First-principles data

trigonal Ga₈Se₇S (space group P3m1), at a pressure of 1.5 GPa by PBE+D3(BJ) => mh* (harmonic average over directions) 0.201 m₀
orthorhombic Tl₂ClI (space group Amm2), uniaxial strain ∥ [100]: -4.5% by GLLB-SC => mh* (harmonic average over directions) 0.370 m₀
trigonal WMoS₂Se₂ (space group P3̄m1), uniaxial strain ∥ [11̄00]: +1% by r2SCAN+D3(BJ) => mh* (harmonic average over directions) 1.050 m₀, strain energy 1.145 meV atom⁻¹, axial stress under uniaxial loading (tensile positive) 2.004 GPa
Cd3ZnS4 (space group P3m1), +2.4% biaxial strain in the (0001) plane by LDA => mh* (harmonic average over directions) 0.320 m₀, strain energy 8.085 meV atom⁻¹, mean in-plane stress σ∥ (positive = tensile) 2.502 GPa
rhombohedral ScZnInO₄ (space group R3m) by PBE => mh* (harmonic average over directions) 2.010 m₀
BaBiO2Cl (space group Cmcm), +2% biaxial strain in the (001) plane, other dimensions held by PBE+D4 => mh* (harmonic average over directions) 2.801 m₀
rhombohedral PbAl₂TiO₆ (space group R32), at a pressure of 6 GPa by r2SCAN => mh* (harmonic average over directions) 1.469 m₀
monoclinic Ag₂GeO₂ (space group C2/c), uniaxial strain ∥ [001]: +1% by PBEsol => mh* (harmonic average over directions) 0.812 m₀, strain energy 0.369 meV atom⁻¹, axial stress under uniaxial loading (tensile positive) 0.983 GPa
Na2CO3 (space group C2/m), +3% biaxial strain in the (001) plane by PBEsol (remark: doubtful) => mh* (harmonic average over directions) 3.512 m₀
monoclinic Mn₂SnMoO₇ (space group Cm), -1% isotropic strain within the (001) plane by LDA (remark: doubtful: the gap is so narrow that the bands may be inverted) => mh* (harmonic average over directions) 1.565 m₀
HfS2, sheet, +1.5% biaxial strain in its plane by PBE => mh* (harmonic average over directions) 0.265 m₀, strain energy 4.756 meV atom⁻¹, average in-plane stress (tensile positive) 1.349 N/m
monoclinic SiCO₄ (space group Cc) by PBEsol (remark: doubtful) => mh* (harmonic average over directions) 3.687 m₀
trigonal Hf₄S₇Se (space group P3m1), -2.25% isotropic strain within the (0001) plane by r2SCAN+rVV10 => mh* (harmonic average over directions) 0.339 m₀, strain energy 13.57 meV atom⁻¹, mean in-plane stress σ∥ (positive = tensile) -4.304 GPa
orthorhombic tridymite (SiO₂) (space group C222₁), +1% strain along [100], no Poisson relaxation by r2SCAN (remark: doubtful) => mh* (harmonic average over directions) 2.313 m₀
Ge8S3Se4Te (space group Pm), +3% shear strain between [001] and [010] by LDA => mh* (harmonic average over directions) 0.466 m₀
monoclinic Rb₄Pd₃Ni₃S₈ (space group C2), -1% isotropic strain within the (001) plane by PBE (remark: doubtful) => mh* (harmonic average over directions) 3.371 m₀
trigonal Zn₂SSe (space group P3m1), -3% isotropic strain within the (0001) plane by PBE+D3 => mh* (harmonic average over directions) 0.322 m₀
trigonal Ga₅Al₃N₈ (space group P3m1) by PBEsol => mh* (harmonic average over directions) 0.629 m₀
monoclinic Cu₂InAlO₄ (space group P2/m) by LDA+U (remark: doubtful) => mh* (harmonic average over directions) 2.678 m₀
orthorhombic Ta₂NbPO₁₀ (space group Pmm2) by PBE (remark: doubtful) => mh* (harmonic average over directions) 2.525 m₀
WMoSe₄, atomically thin sheet, in-plane strain: -2%, biaxial by SCAN => mh* (harmonic average over directions) 0.535 m₀
delafossite CuRhO₂ by r2SCAN => mh* (harmonic average over directions) 2.096 m₀
tetragonal Tl₂Te₅ (space group I4/m) by PBE => mh* (harmonic average over directions) 0.264 m₀
rhombohedral LiAsF₆ (space group R3̄), +2% isotropic strain within the (101̄0) plane by PBE (remark: doubtful) => mh* (harmonic average over directions) 9.181 m₀